gas-phase formation of IrH4F2 and HF from IrH3F3 and H2 by protonolysis by ωB97X-D3(BJ) (remark: a species has a lower, rearranged form; a species is a high-lying quartet, not what would really form) → entropy of reaction at 298 K and 1 bar 30.8 J/(mol K), change in zero-point energy on reaction 6.2 kJ mol⁻¹
amorphous In-Ga oxide (In:Ga = 1:2), O atom (bonded to 1 In and 2 Ga; 2.89 Å from the defect) at interstitial H (charge -1; as a hydroxyl; nearest metals Ga at 2.5 Å, In at 2.7 Å, Ga at 3.1 Å, In at 3.2 Å and Ga at 3.2 Å) by LAK on r2SCAN geometries (remark: such values missed their lab check; a learned potential made the glass; the structure isn't a minimum in HSE06; metals trap two of the electrons, and in HSE06 such forms are almost never as stable as charge +1; includes a lasting rearrangement of the glass) → NQCC C_Q for ¹⁷O 4.92 MHz
clean α-quartz SiO2(0001), its surface capped by siloxane (Si-O-Si) bridges, band of the antisymmetric N-C stretch of CH3 bonded to N (mixed with the rock of CH3 bonded to N; one mode per cell) at the reacting site after the step SiMe3(NMe2) → SiMe3* + NMe2*, in-plane cell area of 1.4 nm² by rev-vdW-DF2 (remark: the product may have lower forms) → average bond length for the stretching mode 1.460 Å
HfO2 with an interfacial layer of SiO2 on Si0.75Ge0.25(001) strained to match silicon, Si atom (bonded to 1 O at 1.61 Å, 1 Br at 2.23 Å and 2 Ge at 2.36 to 2.37 Å; bonded to the added Br; 0.4 Å into the Si0.75Ge0.25 from the Si0.75Ge0.25/SiO2 interface at the channel's lower face) at a Si dangling bond (backed by two Ge and one O) with added Br (charge 0; 0.6 Å into the amorphous SiO2 from the Si0.75Ge0.25/SiO2 interface at the channel's lower face) in a stack by r2SCAN ΔSCF on HSE06 geometries (remark: atoms' shifts narrowly missed their lab check; one small model of the interface; the alloy is an ordered stand-in; the frozen core made Si's shifts 12% too large in test molecules) → defect-induced shift in the Si 2p binding energy of the same atom 0.61 eV
Al3Ir (#194) by PBEsol + non-self-consistent spin-orbit coupling on rescaled r2SCAN geometries (remark: not checked against measurements) → ballistic conductance per cross-sectional area of the bulk crystal for [1-100] transport at room temperature 0.261 ×10¹⁵ S/m²
the gas-phase oxidative addition Rh(CH2CHCH2)(CO)2 + H2O → RhH(CH2CHCH2)(OH)(CO)2 by ωB97X-D3(BJ) (remark: a species has a lower, rearranged form; the path may end in a higher isomer of the product) → separation in the product of the oxygen and hydrogen atoms whose bond was cleaved 3.67 Å, MBO(O···H) for the cleaved bond in the product 0.06
C (Fd-3m), Ca on C's site, neutral, 1e20 defects/cm³ by HSE06 (partly with r2SCAN force constants) + T-matrix and Boltzmann transport (remark: the same calculation in r2SCAN missed its lab check; rough, as its electronic state depends on the k-points) → avg. phonon-defect scattering rate (ΔM only, f = 4 THz) 0.25 ns⁻¹, avg. phonon-defect scattering rate (ΔM only, f = 6 THz) 1.6 ns⁻¹, avg. phonon-defect scattering rate (ΔM only, f = 8 THz) 7.5 ns⁻¹, avg. phonon-defect scattering rate (ΔM only, f = 12 THz) 140 ns⁻¹, avg. phonon-defect scattering rate (ΔM only, f = 16 THz) 130 ns⁻¹, avg. phonon-defect scattering rate (ΔM only, f = 24 THz) 69 ns⁻¹
MoOF4* → MoOF3* + F* on Mo(110) already carrying 3.6 × 10¹⁴ C2H5/cm², in-plane cell area 1.12 nm² by harmonic transition-state theory on r2SCAN+rVV10//rev-vdW-DF2 (remark: the same calculation in rev-vdW-DF2 missed its lab check on clean surfaces' barriers; the barrier may be too high, as the path starts above the reactants' lowest state; may be too fast, as any rise to the separated fragments isn't counted) → log10 of the reactive sticking probability at 300 °C, assuming no blocking by the layer 0.0
tetragonal SrTiO3 (#140), Ru_Ti center, total magnetic moment 2 μB for q = +2 and 3 μB for q = +1 by HSE (remark: depends on the cell's size; may include a distortion of the host itself; such values missed their lab check) → emission FWHM at 0 K for electron capture in charge state +2 0.53 eV
hydroxylated monoclinic ZrO2(-111) surface (4.5 bridging OH/nm²), surface Zr atom (bonded to 6 O and H; 1.6 Å below the adsorbate-free surface's top heavy atom) beside intact adsorbed SiHMe3, adsorption density 0.75 nm⁻² by PBEsol ΔSCF on r2SCAN+rVV10 geometries (remark: its lab check passed, but had no case like this; less sure for a transition metal in a compound) → Zr 3d5/2 BE shift from the substrate signal -0.25 eV
Al (#225), random substitution of aluminum by bromine, 2.9 for every 100 atomic sites of the perfect crystal by LDA on PBEsol geometries (remark: many defects may have changed form on relaxing) → density of states at the Fermi level 0.41 states/(eV atom)
ordered Hf0.5Zr0.5O2 (#7), Cr_Hf center, polar orthorhombic phase, Hf and Zr in alternate (001) planes, charge -2, spin 2, about C1 symmetry, nucleus: Cr with 5 O at 2.05 to 2.28 Å, part of the defect and with the most spin by PBEsol on HSE06 geometries (remark: not checked against measurements) → ⁵³Cr quadrupolar coupling constant C_Q 18.4 MHz
RuO2 (#136), migration of the sulfur interstitial, direction of maximum diffusivity, only weakly anisotropic, in 1 bar S2, extrapolated from the dilute limit ignoring compound formation by r2SCAN + harmonic transition-state theory (remark: not checked against measurements; run without spin, though r2SCAN would give the crystal moments; a lower path may have been missed) → log10 P (permeability in atoms/m/s, T = 100 °C) -44.6, log10 P (permeability in atoms/m/s, T = 400 °C) -17.2, log10 P (permeability in atoms/m/s, T = 800 °C) -4.3
the reaction SiBrCH3* → SiCH3* + Br* on W(110) by harmonic transition-state theory on optB88-vdW//rev-vdW-DF2 (remark: the same calculation in rev-vdW-DF2 missed its lab check on barriers; no saddle, as the path falls straight to the products) → log10 of the rate constant of the forward reaction in s⁻¹ at 200 °C 12.1, log10 of the rate constant of the forward reaction in s⁻¹ at 300 °C 12.4, log10 of the rate constant of the forward reaction in s⁻¹ at 400 °C 12.5, log10 of the reverse rate coefficient in s⁻¹ per surface site at 300 °C, for unit coverages of the reacting species -22.3
the gas-phase dissociative electron attachment e⁻ + Nb(O)Et3 → NbEt3⁻ (rearranged) + O by B2GP-PLYP-D3(BJ)//ωB97X-D3(BJ) (remark: not checked against measurements) → minimum energy thermochemically required for the reaction at 0 K 7.66 eV
rutile GeO2 (#136), nearest-neighbor Ga_Ge–Sb_Ge pair, charge state 0 by r²SCAN (remark: such values missed their lab check) → initial-state ΔBE(Ge 2p) vs. defect-free crystal (single atom at r = 4.3 Å from defect center) -0.26 eV, initial-state ΔBE(Ge 2p) vs. defect-free crystal (single atom at r = 4.4 Å from defect center) 0.18 eV
activated complex through which BBr(CH3)2 and Al(CH3)3 exchange ligands in the gas phase to form B(CH3)3 and Al(CH3)2Br, singlet PES by ωB97X-D3(BJ) → abs(ν_imag) 192 cm^-1, Hirshfeld partial charge summed over the first reactant's atoms 0.14 e
slab model of the monoclinic ZrO2 (-111) surface (P21/c, free-standing, 6 cation layers), H2O coverage of 2 per face, 2 Al in place of Zr and 1 missing O per 44 Å² cell, dopants in the second cation plane from the surface by r2SCAN+rVV10 (remark: not checked against measurements; sensitive to the arrangement of H; the k-mesh can miss a band edge) → E_vac − E_VBM at the surface closest to the dopants 6.15 eV, ionization energy (IE) on the side opposite the dopants 6.47 eV, E_vac − E_CBM at the surface near the dopants 1.99 eV, electron affinity E_ea of the film face away from the dopants 2.32 eV, computed bandgap energy (counting any surface states) 4.15 eV
amorphous In-Zn oxide (In:Zn = 1:5), Zn atom (bonded to 5 O at 1.99 to 2.16 Å), defect-free, quenched sample 5 by r²SCAN (remark: such values missed their lab check; a learned potential made the glass; the sign means little, as η is near 1) → electric quadrupole interaction constant C_Q(⁶⁷Zn) 11.3 MHz, quadrupolar asymmetry parameter η_Q 0.98
Ge(001) 2×1 surface without co-adsorbates, reaction F* + H* → HF(g) (recombinative desorption) at the two atoms of one dimer (Ge-F and Ge-H), A = 2.56 nm² per surface cell by transition-state theory on HSE06-D3(BJ)//r2SCAN+rVV10 (remark: r2SCAN+rVV10 missed its lab check on barriers) → log₁₀ of the first-order rate constant for barrier crossing at 300 °C, in s⁻¹ -1.6, log₁₀ of the first-order rate constant for barrier crossing at 400 °C, in s⁻¹ 0.6, log₁₀ of the first-order rate constant for barrier crossing at 500 °C, in s⁻¹ 2.2
Nb (Im-3m), free-standing 0.7 nm thick (110) film, 3 atomic layers, with 6.4 N atoms/nm² adsorbed in an ordered layer on the top face, 300 K, current along [001] by RPBE on rescaled r2SCAN geometries (remark: not checked against measurements) → conductance per unit width in the ballistic limit 10.5 G₀/nm, ballistic conductance per unit cross-sectional area 1.15 ×10¹⁵ S/m², bulk-normalized ballistic conductance per area 0.606, bulk-normalized conductivity (CRTA, same τ as bulk) 0.490, G_bal/G_bal,clean along the same crystal direction 0.667
H2O2-mediated Hf–O bond scission in the HfO2 model cluster Hf(OH)3-OHf(OH)3 in water without cleavage of the etchant's O–O bond, microsolvated by 3 extra waters, 1 mol/L etchant, metal binds the entering ligand first by ωB97M-V/SMD//B3LYP-D4 (remark: this method missed its lab check; the metal has fewer neighbors than in many solids, so may react far more easily than its film; the metal may hold too few waters; ωB97M-V's barriers on metals are below measured ones; forms with a further bridge, which can be much lower, were left out) → implicit solvation contribution to the free energy barrier at 25 °C -28.1 kJ mol⁻¹, zero-point component ΔE_ZPE of the Gibbs activation energy at 25 °C 2.7 kJ mol⁻¹
Si(OH)3-N(SiH3)2 + NH4⁺/HF2⁻ reaction in water (Si–N cleavage, silicon nitride cluster model), extra explicit H2O: 3, etchant: 1 mol/L, preassociated, mechanism: associative by ωB97M-V/SMD//B3LYP-D4 (remark: this method missed its lab check) → free-energy difference at 25 °C (first intermediate, an adduct, minus separated reactants) 32.5 kJ mol⁻¹
amorphous In-Ga-O with In:Ga = 1:5, O atom (bonded to 1 In and 2 Ga at 1.80 to 2.18 Å), non-defective cell, melt-quench realization 8 by r²SCAN (remark: such values missed their lab check; a learned potential made the glass; the sign means little, as η is near 1) → NQCC C_Q for ¹⁷O 3.99 MHz, quadrupolar asymmetry parameter η_Q 0.90
OsSi (#221), unsupported (110) film with a thickness of 1.25 nm, made, thickness of 6 atomic planes by r²SCAN → relaxed interlayer spacing d_1,2 (layers numbered from the top) 2.066 Å, relaxed interlayer spacing d_2,3 (layers numbered from the top) 2.073 Å, relaxed interlayer spacing d_3,4 (layers numbered from the top) 2.071 Å
Si3H8* → SiH3SiHSiH3* + H* on Cl-precovered, Si-terminated NiSi2(111) (8.7 Cl/nm²), in-plane cell area 1.15 nm² by rev-vdW-DF2 (remark: not checked against measurements; the surface itself rearranges) → ΔE of reaction with adsorbates at infinite separation 0.83 eV
CdSe (#186), zinc on a cadmium site at an I2-type (0001) stacking fault, 0 charge state, referenced to the corresponding site in the bulk by HSE06 on r2SCAN geometries (VASP) (remark: not checked against measurements) → relative energy of the site with local cubic stacking 0.4 Å from the fault midplane on the cation-face side -0.003 eV, segregation energy E_seg (negative if favorable) in locally cubic stacking, 3.1 Å from the fault center on the anion-face side -0.001 eV
the reaction AlH(CH3)2* → Al(CH3)2* + H* on Al-terminated θ-CuAl2(001) precovered with 2.2 dmap per nm², 1.83 nm² cell, dmap: 1-dimethylamino-2-propoxide by optB88-vdW//rev-vdW-DF2 (remark: the same calculation in rev-vdW-DF2 missed its lab check on clean surfaces' barriers; the layer rearranges into a higher form than its reference, and a lower one may exist; the surface itself rearranges) → E_a from the adsorbed reactant 0.57 eV
surface obtained from the bare (111) face of bixbyite-structured Y2O3 by exchanging 1.5 O per nm² for 2 Br apiece, surface area of 1.94 nm² per cell by r2SCAN+rVV10 → number of broken back bonds per cell 0
4H-SiC, Cl_C center, 4H polytype, charge +3, C3v symmetry, atom: the defect's Cl, with 4 Si as neighbours by r²SCAN → Einstein frequency along the stiffest axis (all other atoms fixed) 297 cm^-1, Einstein wavenumber along the intermediate principal axis (all other atoms fixed) 296 cm^-1, single-atom vibrational frequency in the softest direction with all other atoms frozen 295 cm^-1
the aqueous cleavage of the Si-O bond of SiF3-OB(OH)2 (a cluster model of borosilicate glass) by H3PO4, 3 further explicit waters, etchant at 1 mol/L, associative path by ωB97M-V/SMD//B3LYP-D4 (remark: this method missed its lab check) → ΔE_el(separated reactants → product complex) -60.1 kJ mol⁻¹
amorphous In-Zn-O with In:Zn = 5:1, O atom (neighbours In at 2.15 Å (which has 6 O), In at 2.18 Å (4 O), In at 2.20 Å (5 O), In at 2.22 Å (6 O); 3.3 Å from the defect) at an O vacancy with one H 2.5 Å away (charge 0; as H on metal; the missing O was bonded to 3 In and 1 Zn; the metals nearest to the vacant site are In at 2.0 Å, In at 2.4 Å, In at 2.5 Å, In at 2.5 Å and Zn at 3.7 Å) by r²SCAN (remark: not checked against measurements; a learned potential made the glass; it may ionize in a larger cell; this form is never the stable one in HSE06) → isotropic hyperfine interaction constant of the ¹⁷O nucleus -41.7 MHz, smallest-magnitude principal value of the ¹⁷O hyperfine tensor -33.5 MHz, oxygen-17 principal hyperfine parameter A of intermediate magnitude -33.6 MHz, largest-magnitude principal value of the ¹⁷O hyperfine tensor -57.9 MHz